Computed values

compound, symmetry, method, remark, magnetization M [μ_B/atom]
Rb2MgF6, "P2/m, #10", PBE0, -, 0.00
Na2CdO2, "Pbcn, #60", PBE, -, 0.00
MnWCl7, "P1, #1", r2SCAN+rVV10, -, 0.00
KCuF2, "I4_1/amd, #141", HSE06, -, 0.00
Ga2Ti5N3, "R-3m, #166", r2SCAN, -, 0.00
BeBrF, "C2/c, #15", r2SCAN+rVV10, -, 0.00
Fe2VSi, Fm-3m, r2SCAN, -, 0.00
indium orthovanadate (InVO4), "Cmcm, #63", PBEsol, -, 0.00
Cu2ZnSnSe2S2, "Fmm2, #42", r2SCAN, -, 0.00
Ba3PbS, "Pnma, #62", PBE, -, 0.00
CsMn2Bi2, "C2/m, #12", r2SCAN, -, 0.00
trivanadium heptaoxide (V3O7), "P2_1/m, #11", r2SCAN+U, the magnetic order is undecided, 0.10
Nb2Mo3O14, "Cm, #8", r2SCAN, -, 0.00
K2EuNbO4S, P4/nmm, r2SCAN, -, 0.00
CuAs2P2Br, P-1, r2SCAN, -, 0.00
La2Mn2Ti2O11, "Cm, #8", r2SCAN, -, 0.00